DFT results

ωB97X-D3(BJ) run on gaseous TeMe(OSiMe3)⁻, doublet, anion of: methyl(trimethylsiloxo)tellurium finished: net atomic charge of tellurium in the Hirshfeld scheme = -0.17 e, Hirshfeld charge of the methyl ligand = -0.13 e, Hirshfeld partial charge on OSiMe3 = -0.70 e, Hirshfeld spin density on Te = 0.73, Hirshfeld spin population ρs(CH₃) = 0.04, OSiMe3 Hirshfeld spin population = 0.23